formula & symmetry & system & method & remark & result & experiment \\
\hline
TaWS4 & #12 & - & GGA-PBE & - & DOS within ~0.4 eV of E_F 0.395 states/eV per atom & - \\
VAl & #123 & - & PET-MAD-S 1.6 (machine-learned potential) & - & cell volume per atom 14.1 Å^3/atom & - \\
α-quartz SiO2 & P3221 & (0001) surface, 9.2 Å film & GGA-PBEsol & - & computed electronic band gap 3.56 eV & bulk SiO2 (quartz, P3121): band gap = 9.0 eV (approximate) \\
W2MoSi3Ge3 & #5 & - & LAK & doubtful: it includes the strain energy of another functional's geometry & heat of formation 0.06 eV per atom & - \\